{"formula": "TaRhSr4O8", "sg": "Cmmm", "xc": "r2SCAN", "Sr root mean square displacement (1D RMSD) at 0 K [Å]": 0.041, "Rh root mean square displacement (1D RMSD) at 0 K [Å]": 0.028, "Ta root mean square displacement (1D RMSD) at 0 K [Å]": 0.026, "O root mean square displacement (1D RMSD) at 0 K [Å]": 0.061}
{"formula": "CsReH5P3O12", "sg": "P-1", "xc": "r2SCAN", "Cs root mean square displacement (1D RMSD) at 0 K [Å]": 0.055, "Re root mean square displacement (1D RMSD) at 0 K [Å]": 0.031, "H root mean square displacement (1D RMSD) at 0 K [Å]": 0.132, "P root mean square displacement (1D RMSD) at 0 K [Å]": 0.047, "O root mean square displacement (1D RMSD) at 0 K [Å]": 0.067}
{"formula": "Sr6BiAlB6O18", "sg": "R-3", "case": "holes", "xc": "r²SCAN with spin–orbit coupling", "max. power factor/τ (T = 300 K) [×10¹⁰ W/(m K² s)]": 9.2, "max. power factor/τ (T = 600 K) [×10¹⁰ W/(m K² s)]": 9.0, "max. power factor/τ (T = 900 K) [×10¹⁰ W/(m K² s)]": 7.3}
{"formula": "ZnMg2SeS2", "sg": "Cmc21", "xc": "r2SCAN", "r.m.s. amplitude of vibration of selenium parallel to the a axis at 298 K [Å]": 0.106, "rms vibrational amplitude of Se in the b direction at 298 K [Å]": 0.100, "u_rms of Se along c at 298 K [Å]": 0.101, "r.m.s. amplitude of vibration of sulfur parallel to the a axis at 298 K [Å]": 0.100, "rms vibrational amplitude of S in the b direction at 298 K [Å]": 0.102, "u_rms of S along c at 298 K [Å]": 0.107}
{"formula": "Sc4GeTe4", "sg": "C2/m", "case": "holes", "xc": "HSE06 with spin–orbit coupling", "Seebeck coefficient at 900 K and a carrier concentration of 1e+18 cm⁻³ [μV/K]": -34, "Seebeck coefficient at 900 K and a carrier concentration of 1e+19 cm⁻³ [μV/K]": -32, "Seebeck coefficient at 900 K and a carrier concentration of 1e+20 cm⁻³ [μV/K]": -15, "Seebeck coefficient at 900 K and a carrier concentration of 1e+21 cm⁻³ [μV/K]": 38}
{"formula": "olivine Mn2GeS4", "xc": "r²SCAN and HSE06", "low-frequency dielectric constant": 12.3}
{"formula": "CuPd3", "sg": "Pm-3m", "xc": "r2SCAN", "average on-site force constant of Pd [N/m]": 155, "average on-site force constant of Cu [N/m]": 92}
{"formula": "copper(III) oxide", "sg": "Fdd2", "xc": "r2SCAN", "switching energy barrier ΔE (upper limit) [meV atom⁻¹]": 86.3, "upper limit on the depth of the polar energy well [meV atom⁻¹]": 33.7, "nonpolar reference energy per atom above the polar state [meV atom⁻¹]": 33.7}
{"formula": "CsFe(HPO4)F2", "sg": "C2221", "xc": "r²SCAN+U and HSE06", "elastic stiffness C11 [GPa]": 90.1, "elastic stiffness C12 [GPa]": 31.0, "elastic stiffness C13 [GPa]": 32.8, "elastic stiffness C22 [GPa]": 68.6, "elastic stiffness C23 [GPa]": 34.5, "elastic stiffness C33 [GPa]": 102}
{"formula": "Ca2GaRhO5", "sg": "Cmc21", "xc": "r2SCAN", "remark": "signs depend on the cell's orientation", "ionic contribution to the electro-optic coefficient r33 [pm/V]": 1.62, "ionic contribution to the electro-optic coefficient r42 [pm/V]": -0.34, "ionic contribution to the electro-optic coefficient r51 [pm/V]": 0.05, "ionic contribution to the electro-optic coefficient r13 [pm/V]": 0.08, "ionic contribution to the electro-optic coefficient r23 [pm/V]": 0.10}
{"formula": "Ba5Y8Mn4O21", "sg": "I4/m", "xc": "r²SCAN+U and HSE06", "low-frequency dielectric constant": 19.2}
{"formula": "type-d potassium copper fluoride", "xc": "r2SCAN", "K root mean square displacement (1D RMSD) at 298 K [Å]": 0.123, "Cu root mean square displacement (1D RMSD) at 298 K [Å]": 0.083, "F root mean square displacement (1D RMSD) at 298 K [Å]": 0.127}